Calculated properties

Ru(dmbd)(CO)2 adsorbed on Ru/Si-terminated CsCl-type RuSi(110), dmbd: 2,3-dimethylbutadiene by r²SCAN+rVV10//rev-vdW-DF2 (remark: the same calculation in rev-vdW-DF2 missed its lab check) → formation energy ΔEf with respect to solid ruthenium and gaseous CH4, H2O and H2 8.31 eV